Fe1 Ni4 Pt1 [P3m1, #156], -1% (0001) biaxial strain / GGA-PBE / magnetic moment per atom 0.89 μ_B/atom
Al1 Cu1 La2 [P4/mmm, #123] / r²SCAN / DOS within ~0.2 eV of EF 0.785 states/eV per atom / average vF 3.532 10⁵ m/s
Cl2 I2 Li1 Sb1 [P3m1, #156], at p = 3 GPa / PBE+D3(BJ) / unit-cell edge length a 4.514 Å / lattice parameter c 8.896 Å / mass per unit volume 4.795 g/cm3 / avg. NN distance rNN 2.828 Å / Li-site bond length averaged over the 3 nearest neighbours 2.609 Å
As4 Ga3 In2 P1 [R3m, #160] / PET-MAD-S 1.6+D3(BJ) (machine-learned potential) / atomic volume 24.2 Å^3/atom
Al1 N2 P1, sheet / PBE+D4 / valence band maximum below the vacuum level 5.94 eV
In1 Sn2 [P2, #3] / PBE+D3 (remark: doubtful) / DOS within ~0.4 eV of EF 0.553 states/eV per atom
CuPt-ordered InGaP2 [R3m, #160], -0.75% (0001) biaxial strain / GFN1-xTB (tight binding) / atomic volume 23.9 Å^3/atom
N3 Ta2 V1 [P-6m2, #187] / GGA-PBE (remark: doubtful) / DOS within ~0.2 eV of EF 0.073 states/eV per atom